the Rh(EtCp)(chd)/HCOOH thermal ALD process for Rh on Rh(111) (doses: 10 Pa for 2 s then 100 Pa for 10 s, with 5 s purges, chd: 1,3-cyclohexadiene) was studied in a mean-field microkinetic model on optB88-vdW//rev-vdW-DF2 (worse than guessing on published processes) (remark: this model missed its lab check; the model has no sink for the precursor's carbon, so any that stays limits growth; no growth of Rh, with solid C favoured; that may be false, as this functional puts deposition too far uphill), where its net Rh growth per cycle (400 °C) equals 0.018 atoms/nm².